{"compound": "SiO2 on a Si(110) substrate", "system": "Si dangling bond (backed by three Si, a centre of the Pb family) near the interface, 0.7 Å into the Si from interface 2, total charge 0, reaction: Si• + H2 → Si-H + H", "method": "RPBE + transition-state theory with a kT/h prefactor", "remark": "one path at one site in one model; the released atom ends up bonded, not free; the same calculation in HSE06 missed its lab check", "log10 of the zero-point-corrected forward rate per second (at 125 °C)": 3.4, "log10 of the zero-point-corrected forward rate per second (at 400 °C)": 7.5, "log10 of the zero-point-corrected reverse rate per second (at 125 °C)": 6.0, "log10 of the zero-point-corrected reverse rate per second (at 400 °C)": 9.1}
{"compound": "•Si≡C3 defect near the interface of SiO2 on polar-face 4H-SiC in model 3", "system": "0.6 Å into the 4H-SiC from interface 1, the Si face, (0001), of 4H-SiC against SiO2, total charge 0, reaction: Si-H → bare Si + H in a nearby bond", "method": "HSE06 + transition-state theory with a kT/h prefactor", "remark": "one path at one site in one model; the bonds that change differ from those named; this method missed its lab check", "log10 of the zero-point-corrected forward rate per second (at 125 °C)": -41.2, "log10 of the zero-point-corrected forward rate per second (at 400 °C)": -18.9, "log10 of the zero-point-corrected reverse rate per second (at 125 °C)": 9.6, "log10 of the zero-point-corrected reverse rate per second (at 400 °C)": 11.2}
{"compound": "oxygen vacancy near the a-SiO2/a-InGaZnO4 interface (model 2)", "system": "5.4 Å into the amorphous SiO2 from interface 1, total charge +1, reaction: Si-H-Si → Si-Si + H on a nearby anion", "method": "HSE06 + transition-state theory with a kT/h prefactor", "remark": "one path at one site in one model; not checked against measurements", "log10 of the zero-point-corrected forward rate per second (at 125 °C)": -13.3, "log10 of the zero-point-corrected forward rate per second (at 400 °C)": -2.4}